DFT results

Task: estimate the r²SCAN+rVV10 result for As on the S site (site 6 of 8) in Hf2ZrTaS8 [No. 8] (substituted fraction x = 1/16).
Answer: average DOS within approximately ±0.4 eV of the Fermi level 0.218 states/eV per atom

Task: estimate the HSEsol result for Nb substituting for Ta in TaCoSi [Pnma] (1 in 8).
Answer: average DOS within approximately ±0.4 eV of the Fermi level 0.218 states/eV per atom

Q: What does r²SCAN+D3(BJ) give for a neutral vacant As site (site 3 of 4) in Te3As4 [No. 12] (supercell size: 42 atoms)?
A: The average DOS within approximately ±0.4 eV of the Fermi level is 0.266 states/eV per atom.

Q: What does DFT-PBEsol give for a neutral vacant C site (site 3 of 5) in NbW3MoC5 [No. 156] (supercell size: 40 atoms)?
A: The average DOS within approximately ±0.4 eV of the Fermi level is 0.301 states/eV per atom.

Q: What does DFT-r2SCAN give for Sn on the Ga site (site 3 of 3) in Sr2IrPt3Ga4 [No. 21] (substituted fraction x = 1/12)?
A: The average DOS within approximately ±0.4 eV of the Fermi level is 0.431 states/eV per atom.

Task: estimate the optB88-vdW result for Nb3Hg2 [I4/mmm].
Answer: average DOS within approximately ±0.4 eV of the Fermi level 0.679 states/eV per atom

Q: What does rVV10 give for W2TiMoS8 [No. 25]?
A: The average DOS within approximately ±0.4 eV of the Fermi level is 0.306 states/eV per atom.

Task: estimate the DFT-PBEsol result for neutral C on the Si site (next to 1 C) in GeSi4C [No. 44] (supercell size: 30 atoms).
Answer: average DOS within approximately ±0.4 eV of the Fermi level 0.053 states/eV per atom

Task: estimate the WC result for Al substituting for Ga (10-fold site) in Mg6Ga5N [R-3c] (1 in 10).
Answer: average DOS within approximately ±0.4 eV of the Fermi level 0.277 states/eV per atom

Q: What does DFT-r2SCAN give for neutral vanadium on the W site (8-fold site) in Ti2V2W3 [No. 166] (supercell size: 28 atoms)?
A: The average DOS within approximately ±0.4 eV of the Fermi level is 1.313 states/eV per atom.

Task: estimate the SOGGA result for Ru6CoAg [P4/mmm].
Answer: average DOS within approximately ±0.4 eV of the Fermi level 1.315 states/eV per atom

Task: estimate the DFT (LDA) result for Sn on the In site in Ni3In [No. 221] (substituted fraction x = 1/8).
Answer: average DOS within approximately ±0.4 eV of the Fermi level 1.268 states/eV per atom, spin polarisation in the vicinity of the Fermi level -7.15 %, total spin magnetic moment of the cell 1.664 μB and maximum spin magnetic moment on a single atom 0.077 μB

Q: What does DFT-PBEsol give for the (100) surface of CoCrAs2 [Pmn21] (3.5 Å film)?
A: The average DOS within approximately ±0.4 eV of the Fermi level is 0.918 states/eV per atom, the spin polarisation in the vicinity of the Fermi level is 1.26 % and the maximum spin magnetic moment on a single atom is 1.888 μB.

Task: estimate the DFT-HSE06 result for Zn substituting for In in ScAg2In4 [P4/mmm] (1 in 16).
Answer: average DOS within approximately ±0.4 eV of the Fermi level 0.319 states/eV per atom

Task: estimate the DFT-HSE06 result for BaGa [No. 194].
Answer: average DOS within approximately ±0.4 eV of the Fermi level 0.822 states/eV per atom

Task: estimate the DFT-HSE06 result for Cd on the Cu site in CaCuO2 [No. 123] (dopant: Cd, 12.5%).
Answer: average DOS within approximately ±0.4 eV of the Fermi level 0.120 states/eV per atom

Task: estimate the DFT-r2SCAN result for CoNi7Ge4 [No. 6].
Answer: average DOS within approximately ±0.4 eV of the Fermi level 0.472 states/eV per atom

Q: What does DFT-HSE06 give for Zn substituting for Fe in WFeCo2 [P4/mmm] (1 in 8)?
A: The average DOS within approximately ±0.4 eV of the Fermi level is 0.280 states/eV per atom.

Q: What does DFT-r2SCAN give for Ni on the In site (4-fold site) in In3S4 [No. 227] (dopant: Ni, 16.7%)?
A: The average DOS within approximately ±0.4 eV of the Fermi level is 0.234 states/eV per atom, the spin polarisation in the vicinity of the Fermi level is -93.99 %, the total spin magnetic moment of the cell is 1.016 μB and the maximum spin magnetic moment on a single atom is 0.914 μB.

Task: estimate the DFT-r2SCAN result for Ru on the Fe site in FePd7 [No. 225] (substituted fraction x = 1/4).
Answer: average DOS within approximately ±0.4 eV of the Fermi level 0.993 states/eV per atom, spin polarisation in the vicinity of the Fermi level -49.75 %, total spin magnetic moment of the cell 24.28 μB and maximum spin magnetic moment on a single atom 3.651 μB

Q: What does DFT (LDA) give for Y2Ni4CuAs3 [No. 115]?
A: The average DOS within approximately ±0.4 eV of the Fermi level is 0.577 states/eV per atom.

Q: What does r²SCAN+rVV10 give for MoNi8 [I4/mmm]?
A: The average DOS within approximately ±0.4 eV of the Fermi level is 1.216 states/eV per atom.

Q: What does MS-B86bl give for neutral W on the Mo site (site 2 of 2) in TaWMo2S8 [No. 6] (supercell size: 24 atoms)?
A: The average DOS within approximately ±0.4 eV of the Fermi level is 0.232 states/eV per atom.

Task: estimate the DFT-HSE06 result for a neutral vacant Ca site in CaY2HfP4 [No. 10] (supercell size: 32 atoms).
Answer: average DOS within approximately ±0.4 eV of the Fermi level 0.230 states/eV per atom

Q: What does DFT-HSE06 give for Hf on the Y site (14-fold site) in Y4RuPt3 [No. 123] (substituted fraction x = 1/16)?
A: The average DOS within approximately ±0.4 eV of the Fermi level is 0.371 states/eV per atom.

Task: estimate the optB88-vdW result for Cl on the Se site (site 1 of 2) in TiPt2S2Se4 [No. 164] (substituted fraction x = 1/16).
Answer: average DOS within approximately ±0.4 eV of the Fermi level 0.413 states/eV per atom

Task: estimate the LDA+SOC result for a neutral Zn vacancy in CaAgZn4 [F-43m] (24-atom cell) (remark: doubtful).
Answer: average DOS within approximately ±0.4 eV of the Fermi level 0.348 states/eV per atom

Q: What does DFT-PBEsol give for Ge substituting for Sn in Mg6GaSn [P4/mmm] (1 in 8)?
A: The average DOS within approximately ±0.4 eV of the Fermi level is 0.368 states/eV per atom.

Q: What does DFT-PBEsol give for Cr on the Zr site in Zr2Si [No. 140] (dopant: Cr, 6.25%)?
A: The average DOS within approximately ±0.4 eV of the Fermi level is 0.597 states/eV per atom, the spin polarisation in the vicinity of the Fermi level is 2.60 %, the total spin magnetic moment of the cell is 0.403 μB and the maximum spin magnetic moment on a single atom is 1.037 μB.

Task: estimate the DFT-HSE06 result for a neutral vacant Mg site in Mg2Pt6B [No. 123] (supercell size: 36 atoms).
Answer: average DOS within approximately ±0.4 eV of the Fermi level 0.463 states/eV per atom

Q: What does DFT-PBEsol give for a neutral vacant C site (site 1 of 2) in Zr4AlC3 [No. 194] (supercell size: 48 atoms)?
A: The average DOS within approximately ±0.4 eV of the Fermi level is 0.327 states/eV per atom.

Task: estimate the r²SCAN+SOC result for PdAuAgSn2 [No. 156].
Answer: average DOS within approximately ±0.4 eV of the Fermi level 0.319 states/eV per atom